First-principles data

rock-salt MgO supercell with 5 of its 16 Mg atoms replaced by Be, single quasirandom atomic arrangement, relaxed to σ_ij = 0 by HSE06 on r2SCAN+rVV10 geometries (remark: not checked against measurements) → formation energy from 0.687 MgO (rock salt) + 0.313 BeO (wurtzite) 325.1 meV per formula unit